Computed values

Ba3Cd2Sb4 [#12], +2% strain along [010], no Poisson relaxation by GGA-PBE -> mean nearest-neighbour distance 3.160 Å, minimum distance from Ba to its nearest neighbors 3.484 Å, longest Ba–neighbour distance in the first coordination sphere 3.852 Å
niobium digermanide [#63] by GGA-PBE -> formation energy -0.19 eV per atom [lab value: NbGe2 (hexagonal, P6222): formation enthalpy -0.301 eV/atom (298 K, derived from disproportionation temperature and thermodynamic data)]
HfTaSe4, free-standing 2D crystal by GGA-PBEsol -> workfunction 4.95 eV
Cd2ZnTe3 [I-4m2], -3% biaxial strain in the (001) plane by PBE0 -> calculated E_gap 2.15 eV
TiMoC [#156], +1% uniaxial deformation along [0001] by MACE-MPA-0 (machine-learned potential) -> mean atomic volume 12.4 Å³ per atom
Re6PbGeC2 [P4/mmm] by PET-OMat-S (machine-learned potential) (remark: without LO-TO splitting) -> highest phonon wavenumber at q = 0 (without LO–TO splitting) 762 1/cm
Cr3FeAs4 [#10] by revPBE -> density of states within about 0.2 eV of the Fermi energy 0.615 states/eV per atom, spin polarisation near the Fermi level 12.09 %, maximum site-projected spin moment 2.350 μB
MgZnSnO4 [#74] by GGA-PBEsol -> longest Zn–neighbour distance in the first coordination sphere 2.106 Å
potassium tetrachloropalladate(II) [#123], (001) biaxial strain, ε = -0.75% by rev-vdW-DF2 -> strain energy per atom 0.187 meV per atom, mean biaxial stress (tension positive) -0.287 GPa
Zr2NbV2Re [#12] by GGA-PBE -> density of states within about 0.2 eV of the Fermi energy 1.121 states/eV per atom
MgLa6Ga [P4/mmm] by GGA-PBEsol -> ρ 6.436 g/cm3, mean nearest-neighbour distance 3.430 Å, a 4.929 Å, unit-cell parameter c 9.848 Å, average nearest-neighbor distance at the 12-coordinate Ga site 3.436 Å
rock-salt silver chloride [#225] by GGA-PBEsol -> static k value 12.2 [lab value: static permittivity 12.3 (at 2 MHz)]